First-principles data

Formula & Space group & Case & Functional & Remark & Result \\
\hline
scandium indium aluminum nitride (Sc$_{2}$InAlN$_{4}$) & #156 & - & PET-OMAD-S (machine-learned potential) & without LO-TO splitting & maximum zone-center phonon frequency (no LO-TO splitting) 715 1/cm \\
lithium silver chloride (Li$_{4}$AgCl$_{5}$) & #160 & under uniaxial strain of +2% in the [1$\bar{1}$00] direction & r2SCAN+D4 & - & E$_{strain}$ 0.521 meV per atom; uniaxial stress σ (positive in tension) 0.401 GPa \\